DFT results

Q: What does PBEsol give for the HgMgTe3Zn(010) surface (Cm, no. 8) (8.9 Å film)?
A: The ionization potential is 5.33 eV.

Q: What does BLYP+D3(BJ) give for the ordered Mg0.6Hg0.4Se(100) surface (I-4m2, no. 119) (8.5 Å film)?
A: The ionization potential is 5.39 eV.

Q: What does r2SCAN give for the (11-20) surface of Y2ScN3 (P-3m1) (8.4 Å film)?
A: The ionization potential is 2.82 eV.

Q: What does r2SCAN+D3(BJ) give for a sheet of HfSn3S4Se4 (Cm) (1 layer)?
A: The ionization potential is 6.53 eV.

Task: estimate the BLYP+D3 result for the AlMg2NaSe4(100) surface (I-42m, no. 121) (15.7 Å film).
Answer: ionization potential 5.08 eV

Task: estimate the LDA result for a (100) film of Ge3N4O3Y2 (about 8 Å thick (on the ordered crystal's own axes)).
Answer: ionization potential 4.78 eV

Task: estimate the HSE06 result for the (11-20) surface of Y2CS (P63/mmc) (3.7 Å film).
Answer: ionization potential 3.56 eV

Q: What does TM give for a sheet of Pb2CdO2Cl2 (C2/m) (2 layers)?
A: The ionization potential is 5.78 eV.

Task: estimate the WC result for the CuPt-ordered InP0.5As0.5(11-20) surface (8.5 Å film).
Answer: ionization potential 4.99 eV

Task: estimate the PBEsol+D3(BJ) result for the ordered In0.5Al0.5P0.5Sb0.5(11-20) surface (P3m1, no. 156) (6.3 Å film).
Answer: ionization potential 4.98 eV

Q: What does HSE06 give for the CoPS(100) surface (P21/c, no. 14) (10.7 Å film)?
A: The ionization potential is 5.58 eV.

Task: estimate the r2SCAN result for the As2La2Pt(10-10) surface (P63/mmc, no. 194) (3.8 Å film).
Answer: ionization potential 2.81 eV

Q: What does r2SCAN give for the AsHgSbSr2(100) surface (Cmc21, no. 36) (4.6 Å film)?
A: The ionization potential is 3.46 eV.

Task: estimate the PBEsol result for the HgS3Zn2(11-20) surface (R3m, no. 160) (7.8 Å film).
Answer: ionization potential 5.98 eV

Task: estimate the PBEsol result for the KS2Tb(11-20) surface (R-3m, no. 166) (4.0 Å film).
Answer: ionization potential 3.86 eV

Q: What does vdW-DF-cx give for the ordered In0.4Ga0.6As0.4Sb0.6(100) surface (Imm2, no. 44) (8.6 Å film)?
A: The ionization potential is 4.50 eV.